Computed values

compound & case & functional & remark & base-10 logarithm of the reverse rate coefficient in s⁻¹ at 250 °C \\
\hline
Mo (110), bare & reaction SiH3(NiPr2) → SiH2(NiPr2)* + H* (SiH3(NiPr2) = (diisopropylamino)silane) at a full inhibitor layer of aniline (bound by aniline → C6H6N* + ½ H2; 2.6 per nm²), less one molecule per cell,, 1.54 nm² cell, gas at 10 Pa & transition-state theory on optB88-vdW//r²SCAN+rVV10 & not checked against measurements; from a constrained structure, not a true saddle; other bonds change too; the true top may be higher; with estimated vibrations & 5.0 \\